Calculated properties

AgB3O5 (Pna21) was studied in r2SCAN, where its elastic constant (C11) equals 136 GPa, its elastic constant (C12) equals 69.9 GPa, its elastic constant (C13) equals 105 GPa, its elastic constant (C22) equals 249 GPa, its elastic constant (C23) equals 89.7 GPa and its elastic constant (C33) equals 120 GPa.
Within r2SCAN+rVV10, C3H10Cl2N2O4 (P-1) is found to have an elastic constant (C24) of 1.9 GPa, an elastic constant (C25) of -0.1 GPa, an elastic constant (C26) of -0.5 GPa, an elastic constant (C34) of 2.2 GPa, an elastic constant (C35) of 0.4 GPa and an elastic constant (C36) of -0.4 GPa.